Compound & Symmetry & Functional & Quadrupole coupling size (Ir) [MHz] & Highest NQR line (Ir) [MHz] \\
\hline
Ba$_2$IrGa$_2$ & R$\bar{3}$m & r2SCAN+rVV10 & 216 & 108 \\
BaIrSnGe$_2$ & I4mm & r2SCAN & 30.3 & 15.2 \\